First-principles data

## wurtzite GaN, sulfur dopant on a nitrogen site neighboring a calcium dopant on a gallium site, charge +1, spin 1/2, about Cs symmetry, nucleus: Ga with 4 N at 1.93 to 1.95 Å, 4.64 Å from the atom with the most spin, mean of 2 alike
PBEsol on HSE06 geometries results
remark: the isotropic part lacks core polarization
⁶⁹Ga isotropic hyperfine coupling: -8.26 MHz
dipolar hyperfine coupling T(⁶⁹Ga) (A∥ = A_iso + 2T): 2.86 MHz

## β-Ga2O3 (space group C2/m), Tc on Ga's site, charge +3, spin 1/2, on the Ga site with 4 O at a mean 1.84 Å, about Cs symmetry, nucleus: Ga with 6 O at 1.91 to 2.20 Å, 3.49 Å from the atom with the most spin, mean of 2 alike
r2SCAN on HSE06 geometries results
remark: the isotropic part lacks core polarization; in a test radical the isotropic part was over 25% off the all-electron value
⁶⁹Ga isotropic hyperfine coupling: 3.52 MHz
dipolar hyperfine coupling T(⁶⁹Ga) (A∥ = A_iso + 2T): 0.46 MHz